We ran DFT (r2SCAN) on Al8BC5 [R-3m] and found that its modulus of rigidity is 88 GPa and its Young's modulus E is 223 GPa.